R3m InGaZnO4 with 11.1% of the Ga atoms replaced by Sb (1.4×10²¹ cm⁻³), periodically doped crystal, Ga and Zn segregated by layer, neutral dopants in a C_s configuration, cell held at the pristine r2SCAN size and shape, no spin-orbit interaction by HSE06 on r2SCAN geometries (remark: not checked against measurements; another form is close in energy, and other methods may prefer it) -> calculated mean energy of the Sb s level in the gap (above the valence band edge) 2.24 eV, calculated bottom of the Sb s level in the gap (above the valence band edge) 2.15 eV, calculated top of the Sb s level in the gap (above the valence band edge) 2.33 eV, filling of the Sb s level in the gap 100 %, share on Sb of the Sb s level in the gap 32 %